Calculated properties

| compound | symmetry | method | result |
|---|---|---|---|
| Ba1 In4 Pd1 | Pmma, No. 51 | DFT (r2SCAN) | average Bader charge of Ba 1.21 e; average Bader charge of Pd -0.92 e; average Bader charge of In -0.07 e |
| Mg(ClO4)2 | P21/c | DFT (r2SCAN) | average Bader charge of Mg 1.80 e; average Bader charge of Cl 3.46 e; average Bader charge of O -1.09 e |
| Cu4 Li3 Ni1 O8 | C2/m, No. 12 | r2SCAN+U | average Bader charge of Li 0.91 e; average Bader charge of Cu 1.23 e; average Bader charge of Ni 1.44 e; average Bader charge of O -1.13 e |
| Mg1 Ti4 Zn5 | P4/mmm, No. 123 | DFT (r2SCAN) | average Bader charge of Mg 1.51 e; average Bader charge of Ti 1.03 e; average Bader charge of Zn -1.12 e |